Simulation summary

triclinic ordered Hf0.5Zr0.25Ti0.25O2 (P1) was studied in SevenNet-0 (machine-learned potential), where its average volume per atom equals 11.6 Å3/atom.